{"formula": "triclinic Ag-Cu-Au compound Ag5Cu2Au", "sg": "P1", "xc": "r2SCAN", "heat of formation [eV atom⁻¹]": 0.03}
{"formula": "rhombohedral MnFe3Si4 (manganese iron silicide)", "sg": "R3", "case": "(0001) biaxial strain, ε = +1.6%", "xc": "PBEsol", "DOS near EF (about ±0.2 eV) [states/eV per atom]": 0.815, "spin polarization near the Fermi level [%]": -21.27, "⟨σ∥⟩ (tension positive) [GPa]": 7.537}